Computed values

## Al5AgW2Nb in C2, (100) plane strained biaxially by -1%
PBEsol+DMFT results
largest lasting moment of a d shell in the paramagnet: 0.136 μB
largest instantaneous moment of a d shell: 1.742 μB
mass enhancement of the quasiparticles: 1.038

## Sc4CoCu2Ga in R-3m
PBEsol+DMFT results
largest lasting moment of a d shell in the paramagnet: 0.119 μB
largest instantaneous moment of a d shell: 1.430 μB
mass enhancement of the quasiparticles: 1.048

## Ni4Pt7 in P-1, (010) plane strained biaxially by +2%
PBEsol+DMFT results
largest lasting moment of a d shell in the paramagnet: 0.427 μB
largest instantaneous moment of a d shell: 1.060 μB
mass enhancement of the quasiparticles: 1.662

## MnCl3 in R-3
PBEsol+DMFT results
largest lasting moment of a d shell in the paramagnet: 4.082 μB
largest instantaneous moment of a d shell: 4.180 μB

## Sr3MgFe2O9 in P-3m1
PBEsol+DMFT results
largest lasting moment of a d shell in the paramagnet: 2.867 μB
largest instantaneous moment of a d shell: 3.135 μB

## Ti2Sr2O5 in Pmmm
PBEsol+DMFT results
largest lasting moment of a d shell in the paramagnet: 0.314 μB
largest instantaneous moment of a d shell: 1.309 μB
mass enhancement of the quasiparticles: 1.502

## CoPt6Fe5 in Cmmm
PBEsol+DMFT results
largest lasting moment of a d shell in the paramagnet: 2.626 μB
largest instantaneous moment of a d shell: 2.843 μB

## FeMn2As in F-43m, -0.5% [111] uniaxial strain
PBEsol+DMFT results
largest lasting moment of a d shell in the paramagnet: 2.783 μB
largest instantaneous moment of a d shell: 3.085 μB

## Au4CoRu4 in I4/mmm, (100) plane strained biaxially by -1.2%
PBEsol+DMFT results
largest lasting moment of a d shell in the paramagnet: 1.559 μB
largest instantaneous moment of a d shell: 1.857 μB
mass enhancement of the quasiparticles: 2.107

## Nb4P5 in I4/m
PBEsol+DMFT results
largest lasting moment of a d shell in the paramagnet: 0.086 μB
largest instantaneous moment of a d shell: 1.722 μB
mass enhancement of the quasiparticles: 1.091

## HfFe4Al8 in I4/mmm, at 5 GPa
PBEsol+DMFT results
largest lasting moment of a d shell in the paramagnet: 0.823 μB
largest instantaneous moment of a d shell: 1.821 μB
mass enhancement of the quasiparticles: 2.300

## FeTa3 in Pm-3n
PBEsol+DMFT results
largest lasting moment of a d shell in the paramagnet: 0.303 μB
largest instantaneous moment of a d shell: 1.891 μB
mass enhancement of the quasiparticles: 1.205

## NaMnO2 in P2/c, -1.5% uniaxial strain along [001]
PBEsol+DMFT results
largest lasting moment of a d shell in the paramagnet: 3.887 μB
largest instantaneous moment of a d shell: 3.966 μB

## NbHf4S8Te2 in P3m1, -1% [11-20] uniaxial strain
PBEsol+DMFT results
largest lasting moment of a d shell in the paramagnet: 0.273 μB
largest instantaneous moment of a d shell: 1.749 μB
mass enhancement of the quasiparticles: 1.135

## Ru8Si in I4/mmm
PBEsol+DMFT results
largest lasting moment of a d shell in the paramagnet: 0.126 μB
largest instantaneous moment of a d shell: 1.581 μB
mass enhancement of the quasiparticles: 1.204

## TaFeBa2O6 in P4/mmm, (001) plane strained biaxially by +1.6%
PBEsol+DMFT results
remark: not the ground state
largest lasting moment of a d shell in the paramagnet: 4.666 μB
largest instantaneous moment of a d shell: 4.698 μB